Calculated properties

| Crystal | Symmetry | Case | Method | Remark | Result |
|---|---|---|---|---|---|
| monoclinic InGaZnO$_{4}$ | P2/m, #10 | silicon dopant on a gallium site paired with an oxygen monovacancy, Ga/Zn row ordering, q = +1, point group C1, approximately Cs | PBEsol at r2SCAN's lattice | - | mean distance from Si to 4 O neighbours (for the defect's Si) 1.656 Å |
| tetragonal HfSiO$_{4}$ | I4$_{1}$/amd, #141 | silicon-on-hafnium antisite, q = 0, point group Cs | r²SCAN | the structure may be metastable in r2SCAN | mean distance from Si to 4 O neighbours (for the defect's Si) 1.778 Å; net spin moment 0 μB |